First-principles data

With GFN1-xTB (tight binding), we obtain for SnSi3C4 (Amm2) (+1.6% uniaxial strain along [100]) a cell volume per atom of 11.8 Å³ per atom.

With DFT-PBE, we obtain for Fe4CoPtNi4 intermetallic (Pm, no. 6) (+4.5% biaxial strain in the (001) plane) a density of electronic states g(E) within roughly 0.2 eV on either side of the Fermi level of 0.982 states/eV per atom, a spin polarization ratio near the Fermi energy of -63.58 %, a maximum local spin moment of 2.888 Bohr magnetons, a strain energy of 48.21 meV/atom and a mean in-plane stress (negative in compression) of 12.58 GPa.

With DFT-PBE, we obtain for W3Ge2Si4 (Fmm2) (+1.6% biaxial strain in the (010) plane, other dimensions held) (remark: doubtful) a density of electronic states g(E) within roughly 0.2 eV on either side of the Fermi level of 0.150 states/eV per atom.

With rev-vdW-DF2, we obtain for GeSb2S2Te2 (R3m, no. 160) (+1% biaxial strain in the (0001) plane) a strain energy of 1.378 meV/atom and a mean in-plane stress (negative in compression) of 0.829 GPa.

With SevenNet-l3i5 (machine-learned potential), we obtain for TiO2(B) (+3% biaxial strain in the (001) plane) a strain energy of 19.79 meV/atom and a mean in-plane stress (negative in compression) of 8.018 GPa.

With DFT-PBE, we obtain for Sr2ZrTiO6 (P4/mmm) a calculated density of 5.099 g/cm3, an average nearest-neighbor distance ⟨d_NN⟩ of 2.164 angstrom, a lattice parameter a of 5.721 angstrom, a lattice constant c of 4.082 angstrom and an average Sr-site bond length (12 nearest neighbors) of 2.870 angstrom.

With DFT-PBEsol, we obtain for γ-Sn3N4 an energy per atom referenced to the P31c structure of -151.5 meV/atom.

Calculations on Mg3Zn2O5 (magnesium zinc oxide) (R-3m, no. 166) (-3% biaxial strain in the (0001) plane) with DFT-PBE yield a m_h* (harmonic average over directions) of 1.158 m₀, a strain energy of 20.20 meV/atom and a mean in-plane stress (negative in compression) of -11.49 GPa.

Calculations on PbSi4Ge5 (Imm2, no. 44) with DFT-PBE yield a calculated E_gap of 0.00 eV.

With PBE+D3(BJ), we obtain for Bi2SeTe2 (R-3m, no. 166) a cell volume per atom of 31.7 Å³ per atom.

Calculations on MnCoPtNi (Pmmm) (-2.25% biaxial strain in the (100) plane, other dimensions held) with WC yield a net magnetization of 1.03 μB/atom.

Calculations on CoAl2 intermetallic (P-3m1, no. 164) with MEAM (force field) (remark: doubtful: it relaxed to a cell whose proportions differ from the given one's by over 8%) yield a C44 of 93.61 GPa, a ν (Hill average) of 0.294, a longitudinal sound velocity v_l (polycrystalline) of 6.690 km/s, a polycrystalline transverse sound velocity of 3.615 km/s and a θ_D from elastic constants of 499.5 K.

Calculations on Hf4PtSi3 (Pm) with DFT-PBE yield an average Hf-site bond length (7 nearest neighbors) of 2.805 angstrom.

Calculations on Mg8S4Se3Te (P3m1, no. 156) with HSE06@PBE yield a calculated direct gap E_g,dir of 2.011 eV.

Calculations on CuTiO2 (copper titanium oxide) (R-3m, no. 166) (+3% biaxial strain in the (0001) plane) with DFT-PBEsol yield a density of electronic states g(E) within roughly 0.2 eV on either side of the Fermi level of 0.714 states/eV per atom, a mean carrier speed at the Fermi energy of 2.340 10⁵ m/s, a strain energy of 13.88 meV/atom and a mean in-plane stress (negative in compression) of 6.267 GPa.

With DFT-PBE, we obtain for VCo2NiSi2 (vanadium cobalt nickel silicide) (Pmc2_1, no. 26) (+1.6% biaxial strain in the (001) plane) a maximum first-shell bond length around cobalt of 2.303 angstrom and an out-of-plane strain normal to (001) of -1.876 %.

Calculations on MgI2O6 (P3, no. 143) (-1.6% biaxial strain in the (0001) plane) with PBE+D3(BJ) yield an out-of-plane strain normal to (0001) of 2.128 %.

With DFT-PBEsol, we obtain for HfTaNbN3 (hafnium tantalum niobium nitride) (P2_1/m, no. 11) (-1.6% uniaxial strain along [100]) a density of electronic states g(E) within roughly 0.4 eV on either side of the Fermi level of 0.306 states/eV per atom, a strain energy of 2.868 meV/atom and a uniaxial tensile stress (negative in compression) of -5.195 GPa.

Calculations on Cd2PbGeO6 (R3, no. 146) with PET-OMat-S (machine-learned potential) yield a bulk modulus B_0 of 127 GPa.

With DFT-PBE, we obtain for Hf3ZrO8 (hafnium zirconium oxide) (Pmm2, no. 25) (remark: doubtful) a m_h* (harmonic average over directions) of 1.264 m₀.

Calculations on a two-dimensional (2D) nanosheet of TiSeTe with DFT-PBEsol yield a density of electronic states g(E) within roughly 0.2 eV on either side of the Fermi level of 0.428 states/eV per atom.

Calculations on h-BN (P6_3/mmc, no. 194) (-1.2% biaxial strain in the (0001) plane) with LDA (VWN) yield an average electron effective mass of 0.51 m₀.

Calculations on Sr2MnS4 (strontium manganese sulfide) (I4/mmm, no. 139) (+3.6% biaxial strain in the (001) plane, other dimensions held) with WC yield a net magnetization of 0.48 μB/atom.

With DFT-PBEsol, we obtain for B3P2As (P3m1) a cell volume per atom of 12.2 Å³ per atom.

Calculations on NaBaTiBiO6 (F-43m, no. 216) with DFT-PBE yield a ν (Hill average) of 0.288, a longitudinal sound velocity v_l (polycrystalline) of 5.964 km/s, a polycrystalline transverse sound velocity of 3.253 km/s and a θ_D from elastic constants of 451.7 K.

With LDA+U, we obtain for TiCu3O4 (P2/m) a net magnetization of 0.12 μB/atom.

With WC, we obtain for L21 ZrCu2Al a calculated E_gap of 0.00 eV.

Calculations on Sr2TiNbO6 (strontium titanium niobium oxide) (P4/mmm, no. 123) with DFT (LDA) (remark: doubtful: it includes the strain energy of another functional's geometry) yield a formation enthalpy of -3.46 eV/atom.

With DFT-PBE, we obtain for PbSc2B2Se7 (R32, no. 155) an average electron effective mass of 2.36 m₀.

Calculations on CoS2 (cobalt sulfide) (Pa-3, no. 205) (no spin) with DFT-PBEsol (remark: doubtful) yield a density of electronic states g(E) within roughly 0.4 eV on either side of the Fermi level of 0.755 states/eV per atom.

With RPBE, we obtain for Ag2HgGeS4 (I-4, no. 82) a calculated direct gap E_g,dir of 0.517 eV.

With DFT-PBE, we obtain for ZrTiGe2O8 (Immm) a lattice parameter a of 5.998 angstrom, a unit-cell parameter b of 6.523 angstrom, a lattice constant c of 6.644 angstrom, a calculated density of 5.268 g/cm3 and an average nearest-neighbor distance ⟨d_NN⟩ of 1.947 angstrom.